Crystal & Space group & System & Method & Theoretical electronic band gap [eV] \\
\hline
Y-Ir-Ni compound Y5Ir4Ni & P4/mmm, No. 123 & (110) slab, 9.4-Å-thick slab & HSE06 & 0.00 \\
cesium copper manganese chloride (Cs2CuMnCl6) & I4/mmm, No. 139 & (100) slab, 3.6-Å-thick slab & HISS & 2.87 \\
cesium platinum hydride (Cs2PtH4) & P4_2/mnm, No. 136 & (100) slab, 9.1-Å-thick slab & HSE12s & 3.93 \\
copper hafnium sulfide (Cu2HfS3) & P2_1/m, No. 11 & (100) slab, 18.1-Å-thick slab & HSE12s+SOC & 1.57 \\